DFT results

ScSbTe3 [Pnma], (001) surface, ending in Te over Sb, from the bulk band edges | DFT-HSE06 | E_vac − E_VBM: 5.24 eV
SrMgCoF6(10-11) slab [No. 163], terminated by F (out of SrF2), with Co and F beneath, from the bulk band edges | r²SCAN+U | E_vac − E_VBM: 6.68 eV
Sr2MnO4(001) slab [No. 139], O-terminated, with Sr beneath, from the bulk band edges | DFT-HSE06 | E_vac − E_VBM: 4.61 eV
MgZnSe2(110) slab [No. 31], MgZnSe2-terminated, with MgZnSe2 beneath, from the bulk band edges | r²SCAN+rVV10 | E_vac − E_VBM: 6.25 eV
chalcopyrite CdGeAs2 [I-42d], (001) surface, ending in half a plane of As over CdGe, from the bulk band edges | DFT-HSE06 | E_vac − E_VBM: 5.21 eV
B2SeS2(100) slab [No. 109], terminated by B (out of BS), with S (out of BS) and B2Se2S2 beneath, from the bulk band edges | DFT-HSE06 | E_vac − E_VBM: 6.46 eV
C4H6DyFO6 [C2/m], (11-1) surface, ending in half a plane of H4O2 over H, from the bulk band edges | r²SCAN+rVV10 (remark: 4f levels left out) | E_vac − E_VBM: 7.14 eV
BeSiSb2(101) slab [No. 122], terminated by half a layer of Sb, with Be beneath, from the bulk band edges | DFT-HSE06 | E_vac − E_VBM: 4.57 eV
TiFeRhAl [F-43m], (110) surface, ending in TiFeRhAl over TiFeRhAl, from the bulk band edges | DFT-r2SCAN | E_vac − E_VBM: 4.44 eV
BeSnSb2(001) slab [No. 122], terminated by half a layer of Sb, with BeSn beneath, from the bulk band edges | DFT-HSE06 | E_vac − E_VBM: 4.94 eV
K2NaInSb2(110) slab [No. 64], K-terminated, with Sb and Na beneath, from the bulk band edges | DFT-HSE06 | E_vac − E_VBM: 3.89 eV
monoclinic strontium metaniobate(10-1) slab, terminated by O (out of Nb2O), with O, O, O, 2 Nb (out of Nb2O) and O beneath, from the bulk band edges | DFT-HSE06 | E_vac − E_VBM: 8.80 eV